Relaxed structures from a DFT study of Si on Ta's site at the ⟨100⟩ edge dislocation in Ta (Im-3m)

They can include metastable forms and reference structures, such as a clean host or a free molecule. Learned potentials proposed many of the starting structures, and made any amorphous part.

The defect in the perfect supercell (SiTa251), relaxed in PBEsol with the first 46 atoms held:
252
Lattice="22.9729 0 0 11.4865 20.8855 0 0 0 9.2825" pbc="T T T"
Ta 11.487 2.321 0
Ta 11.487 6.962 0
Ta 6.564 9.283 0
Ta 9.846 9.283 0
Ta 13.127 9.283 0
Ta 18.05 11.603 0
Ta 21.332 11.603 0
Ta 24.614 11.603 0
Ta 22.973 13.924 0
Ta 22.973 18.565 0
Ta 11.487 0 2.321
Ta 11.487 4.641 2.321
Ta 9.846 6.962 2.321
Ta 13.127 6.962 2.321
Ta 8.205 9.283 2.321
Ta 11.487 9.283 2.321
Ta 14.768 9.283 2.321
Ta 19.691 11.603 2.321
Ta 22.973 11.603 2.321
Ta 26.255 11.603 2.321
Ta 21.332 13.924 2.321
Ta 24.614 13.924 2.321
Ta 22.973 16.244 2.321
Ta 11.487 2.321 4.641
Ta 11.487 6.962 4.641
Ta 6.564 9.283 4.641
Ta 9.846 9.283 4.641
Ta 13.127 9.283 4.641
Ta 18.05 11.603 4.641
Ta 21.332 11.603 4.641
Ta 24.614 11.603 4.641
Ta 22.973 13.924 4.641
Ta 22.973 18.565 4.641
Ta 11.487 0 6.962
Ta 11.487 4.641 6.962
Ta 9.846 6.962 6.962
Ta 13.127 6.962 6.962
Ta 8.205 9.283 6.962
Ta 11.487 9.283 6.962
Ta 14.768 9.283 6.962
Ta 19.691 11.603 6.962
Ta 22.973 11.603 6.962
Ta 26.255 11.603 6.962
Ta 21.332 13.924 6.962
Ta 24.614 13.924 6.962
Ta 22.973 16.244 6.962
Si 0 0.001 0
Ta 6.572 0 0
Ta 9.844 0 0
Ta 13.13 0 0
Ta 16.401 0 0.001
Ta 1.632 2.302 0
Ta 4.906 2.312 0.002
Ta 8.203 2.321 0.002
Ta 6.559 4.636 0.001
Ta 9.844 4.64 0
Ta 13.13 4.64 0
Ta 16.413 4.636 -0.001
Ta 19.691 4.642 -0.001
Ta 22.973 4.63 0
Ta 4.92 6.958 0
Ta 8.204 6.96 0
Ta 14.769 6.961 0
Ta 18.054 6.956 -0.001
Ta 21.332 6.959 -0.001
Ta 24.613 6.958 0
Ta 16.41 9.28 0
Ta 19.69 9.282 0
Ta 22.973 9.278 -0.001
Ta 26.255 9.282 -0.001
Ta 8.205 11.604 0.001
Ta 11.487 11.608 0.001
Ta 14.77 11.603 0
Ta 27.895 11.603 0.001
Ta 9.847 13.928 0.001
Ta 13.128 13.927 0.001
Ta 16.406 13.929 0.001
Ta 19.691 13.925 0
Ta 26.256 13.926 0
Ta 29.54 13.928 0.001
Ta 14.77 16.244 0.001
Ta 18.047 16.25 0.001
Ta 21.33 16.246 0
Ta 24.616 16.246 0
Ta 31.177 16.244 0.001
Ta 11.487 16.256 0
Ta 27.901 16.25 0
Ta 13.117 18.577 0.004
Ta 16.393 18.571 0.002
Ta 19.689 18.565 0.003
Ta 32.828 18.583 0
Ta 14.75 20.883 0.002
Ta 1.627 0.002 2.312
Ta 4.906 0.001 2.319
Ta 8.203 0 2.322
Ta 14.77 0 2.321
Ta 18.07 -0.001 2.317
Ta 3.272 2.316 2.321
Ta 6.557 2.317 2.32
Ta 9.844 2.32 2.322
Ta 13.13 2.32 2.32
Ta 16.416 2.316 2.317
Ta 19.703 2.315 2.318
Ta 22.971 2.312 2.313
Ta 4.918 4.637 2.321
Ta 8.201 4.64 2.322
Ta 14.771 4.64 2.321
Ta 18.054 4.636 2.319
Ta 21.335 4.63 2.312
Ta 24.611 4.628 2.314
Ta 6.562 6.961 2.32
Ta 16.411 6.961 2.32
Ta 19.694 6.957 2.321
Ta 22.973 6.955 2.319
Ta 26.251 6.956 2.321
Ta 18.05 9.283 2.32
Ta 21.333 9.282 2.318
Ta 24.614 9.281 2.319
Ta 27.896 9.283 2.32
Ta 6.564 11.603 2.321
Ta 9.846 11.604 2.32
Ta 13.127 11.605 2.319
Ta 16.41 11.602 2.321
Ta 8.209 13.931 2.322
Ta 11.486 13.93 2.321
Ta 14.765 13.929 2.322
Ta 18.049 13.925 2.32
Ta 27.897 13.925 2.321
Ta 16.404 16.249 2.322
Ta 19.688 16.247 2.322
Ta 26.259 16.246 2.321
Ta 29.541 16.249 2.321
Ta 9.85 16.258 2.315
Ta 13.124 16.258 2.315
Ta 11.487 18.574 2.316
Ta 14.758 18.571 2.324
Ta 18.043 18.57 2.32
Ta 21.331 18.565 2.322
Ta 24.616 18.565 2.321
Ta 27.902 18.57 2.317
Ta 31.189 18.569 2.32
Ta 32.832 20.882 2.311
Ta 0.001 0 4.641
Ta 3.287 -0.001 4.643
Ta 6.555 0 4.644
Ta 9.841 0 4.641
Ta 13.132 0 4.641
Ta 16.419 0 4.639
Ta 19.687 0.001 4.64
Ta 1.633 2.308 4.64
Ta 4.915 2.319 4.643
Ta 8.201 2.321 4.642
Ta 14.773 2.32 4.64
Ta 18.058 2.319 4.639
Ta 21.341 2.307 4.64
Ta 3.274 4.636 4.642
Ta 6.56 4.638 4.641
Ta 9.844 4.641 4.642
Ta 13.13 4.64 4.641
Ta 16.414 4.638 4.639
Ta 19.699 4.636 4.639
Ta 22.972 4.655 4.639
Ta 4.921 6.96 4.641
Ta 8.202 6.961 4.641
Ta 14.77 6.959 4.642
Ta 18.051 6.959 4.642
Ta 21.332 6.961 4.641
Ta 24.614 6.962 4.64
Ta 16.41 9.282 4.641
Ta 19.692 9.279 4.641
Ta 22.973 9.282 4.641
Ta 26.255 9.28 4.641
Ta 8.206 11.606 4.642
Ta 11.487 11.604 4.642
Ta 14.768 11.607 4.642
Ta 27.897 11.603 4.641
Ta 9.846 13.924 4.643
Ta 13.128 13.925 4.642
Ta 16.408 13.927 4.641
Ta 19.689 13.927 4.641
Ta 26.258 13.925 4.642
Ta 29.539 13.926 4.642
Ta 11.489 16.231 4.644
Ta 18.046 16.248 4.643
Ta 21.33 16.245 4.642
Ta 24.616 16.245 4.641
Ta 27.9 16.247 4.641
Ta 31.186 16.249 4.641
Ta 14.761 16.25 4.644
Ta 13.119 18.579 4.643
Ta 16.402 18.567 4.644
Ta 19.687 18.565 4.642
Ta 26.259 18.565 4.641
Ta 29.545 18.567 4.64
Ta 32.828 18.578 4.642
Ta 1.628 0.004 6.973
Ta 4.904 0.001 6.966
Ta 8.204 0 6.962
Ta 14.771 0.001 6.961
Ta 18.067 0 6.964
Ta 21.346 -0.001 6.969
Ta 3.272 2.317 6.963
Ta 6.558 2.316 6.966
Ta 9.844 2.32 6.962
Ta 13.129 2.32 6.961
Ta 16.417 2.316 6.962
Ta 19.702 2.315 6.959
Ta 22.973 2.312 6.967
Ta 4.919 4.637 6.962
Ta 8.201 4.64 6.962
Ta 14.772 4.639 6.96
Ta 18.055 4.637 6.961
Ta 21.336 4.628 6.968
Ta 24.61 4.628 6.968
Ta 6.563 6.961 6.961
Ta 16.411 6.961 6.963
Ta 19.694 6.957 6.96
Ta 22.974 6.956 6.961
Ta 26.251 6.955 6.961
Ta 18.049 9.283 6.962
Ta 21.332 9.282 6.963
Ta 24.614 9.282 6.963
Ta 27.897 9.283 6.962
Ta 6.564 11.603 6.963
Ta 9.846 11.605 6.964
Ta 13.127 11.604 6.964
Ta 16.41 11.602 6.962
Ta 8.209 13.93 6.962
Ta 11.487 13.931 6.963
Ta 14.766 13.929 6.962
Ta 18.049 13.925 6.963
Ta 27.898 13.925 6.963
Ta 16.406 16.25 6.964
Ta 19.688 16.246 6.962
Ta 26.258 16.246 6.961
Ta 29.542 16.249 6.962
Ta 9.849 16.258 6.968
Ta 13.125 16.255 6.971
Ta 11.489 18.575 6.97
Ta 14.757 18.57 6.965
Ta 18.044 18.57 6.966
Ta 21.331 18.566 6.962
Ta 24.616 18.566 6.961
Ta 27.903 18.569 6.963
Ta 31.188 18.57 6.962
Ta 19.711 0.003 9.281
Ta 14.771 2.321 9.28
Ta 18.067 2.315 9.281
Ta 21.343 2.309 9.279
Ta 3.284 4.642 9.281
Ta 26.258 18.565 9.281
Ta 29.554 18.574 9.281
